Calculated properties

bare Mo(110), reaction MoCl4* → MoCl3* + Cl* (further dissociation; following MoCl5 → MoCl4* + Cl*; the grafted Mo is bonded to four Mo of the surface), 1.12 nm² cell | RPBE//r2SCAN+rVV10 (remark: not checked against measurements) | ΔE_rxn, product at the best site found 0.22 eV
uncovered (111) face of copper, C atom (bonded to F and 2 C, and to Cu of the surface; one of 2 alike) of intact adsorbed hexafluorobutadiene, adsorbed at a surface density of 1.14 × 10¹⁴ per cm² | r2SCAN+rVV10 | bonded C–F distance 1.35 Å | shortest C–C bond length 1.37 Å | length of the longest carbon–carbon bond 1.50 Å | C(adsorbate)-Cu(surface) bond distance 2.42 Å | height z (z = 0 at the top heavy atom of the adsorbate-free surface) 2.3 Å
vapor-phase ligand metathesis of SiCl4 with Zn(C2H5)2 giving SiCl3CH2CH3 and Zn(C2H5)Cl | transition-state theory with Eckart tunneling on PBE0-D3(BJ)//ωB97X-D3(BJ) (remark: not checked against measurements) | log₁₀ of the rate coefficient in cm³ molecule⁻¹ s⁻¹ at 100 °C in the high-pressure limit -27.2 | log₁₀ of the rate coefficient in cm³ molecule⁻¹ s⁻¹ at 200 °C in the high-pressure limit -24.7 | log₁₀ of the rate coefficient in cm³ molecule⁻¹ s⁻¹ at 300 °C in the high-pressure limit -23.0 | log₁₀ of the rate coefficient in cm³ molecule⁻¹ s⁻¹ at 400 °C in the high-pressure limit -21.8
atomic O adsorbed on bare α-quartz SiO2(0001), closed by siloxane bridges, adsorbate surface density 0.70 × 10¹⁸ m⁻² | rev-vdW-DF2//r2SCAN+rVV10 (remark: not checked against measurements) | adsorption energy, negative when adsorption is favourable -0.12 eV | adsorption energy relative to ½ O2 2.96 eV
cyclo[C(C(C)(CH))CHCHC(CH2)CHCH]* → cyclo[C(C(C)2)CHCHC(CH2)CHCH]* + H* on Ru(0001) | harmonic transition-state theory on optB88-vdW//rev-vdW-DF2 (remark: the same calculation in rev-vdW-DF2 missed its lab check on barriers) | log10 k_fwd (s⁻¹) at 200 °C 8.6 | log10 k_fwd (s⁻¹) at 300 °C 9.4 | log10 k_fwd (s⁻¹) at 400 °C 10.0 | log10 of the backward rate constant in site⁻¹ s⁻¹ at 300 °C and unit coverages 8.1
reaction HCl* → Cl* + H* on Si-terminated C54-TiSi2(111) precovered with 10.3 Cl per nm², lateral cell area: 1.36 nm² | rev-vdW-DF2 (remark: the layer has a lower arrangement that the search missed; the surface itself rearranges; counts from the reactant's rearranged layer; may include a further rebuilding of the surface; the saddle is mainly another motion than the bond's breaking) | d(Cl–H) at the transition state for the bond being cleaved 1.34 Å | abs(ν_imag) at the TS, rigid slab 485 cm^-1 | Q_ads^TS (Bader, net) -0.05 e | ΔE_ZPE‡ for the forward reaction -0.03 eV
amorphous In-Ga-Zn oxide (In:Ga:Zn = 1:4:1), Ga atom (neighbours O at 1.88, 1.95, 1.96 and 2.17 Å; H at 1.58 Å; nearest metal Ga at 3.06 Å; 1.58 Å from the defect) at an O vacancy holding one H (charge +1; as H on metal; the missing O was bonded to 1 In and 2 Ga; nearest metals Ga at 1.9 Å, In at 2.5 Å, Ga at 2.9 Å, Ga at 2.9 Å and Ga at 3.3 Å) | r2SCAN ΔSCF (remark: not checked against measurements; a learned potential made the glass; without the cell's charged background, about 0.2 eV higher per unit of positive charge) | XPS chemical shift ΔEb of the Ga 2p level relative to its mean in the defect-free film -0.29 eV
4H-CSi in P6_3mc, no. 186, nitrogen–nitrogen defect pair (N_i–N_i), 4H polytype, charge +1, spin 1/2, about C1 symmetry, nucleus: C with 4 Si at 1.79 to 1.90 Å, 2.81 Å from the atom with the most spin | r2SCAN on HSE06 geometries (remark: this charge is never the stable one; in a test radical the isotropic part was over 25% off the all-electron value) | isotropic ¹³C hyperfine coupling constant 20.1 MHz | dipolar ¹³C hyperfine coupling constant T (A∥ = a_iso + 2T) 3.88 MHz
gas-phase ion-pair formation e⁻ + Si(O)MeCl → SiMeCl⁺ + O⁻ + e⁻ | B2GP-PLYP-D3(BJ)//ωB97X-D3(BJ) (remark: not checked against measurements) | thermochemical threshold at 0 K 13.23 eV
the gas-phase reaction Ga(OEt) → GaH + MeCHO | transition-state theory on r2SCAN-D4//PBE0-D3(BJ) (remark: not checked against measurements; the saddle lies below the separated products) | decadic logarithm of k∞ in s⁻¹ at a temperature of 200 °C -5.0 | decadic logarithm of k∞ in s⁻¹ at a temperature of 300 °C -1.4 | decadic logarithm of k∞ in s⁻¹ at a temperature of 400 °C 1.0
amorphous phase of In-Ga-Zn-O with 2:1:1 cation stoichiometry, metal with a share of the trapped electrons at an O vacancy holding one H (charge -1; with two electrons trapped on metals) | HSE06 on r2SCAN geometries (remark: such values missed their lab check; a learned potential made the glass; some sites may ionize in a larger cell; some sites aren't minima in HSE06; some sites include a lasting rearrangement of the glass; most sites are probably less stable than at charge +1) | mean absolute ⁷¹Ga NQCC (C_Q) across 7 sites where that atom is Ga 23.1 MHz | smallest absolute ⁷¹Ga NQCC (C_Q) across 7 sites where that atom is Ga 8.8 MHz | largest magnitude of the ⁷¹Ga quadrupole coupling constant C_Q over 7 sites where the metal is Ga 40.1 MHz | 1σ variability of the ⁷¹Ga QCC magnitude (C_Q) among 7 Ga sites 9.7 MHz
free-standing (001) slab of polar orthorhombic (Pca21) ZrO2 with 6 cation layers, ε_biaxial = +3%, 1 OH⁻(ads) on P+ and 1 H⁺(ads) on P− per cell of area 28 Å², polar axis ∥ [001] | r2SCAN+rVV10 (remark: not checked against measurements; includes the effect of the field from its faces' net charge; rough, as the bare film leaves this phase) | reaction energy ΔE per +/− charge pair deposited on the surfaces of the adsorbate-free slab, with H2O as reactant (negative if downhill) -0.715 eV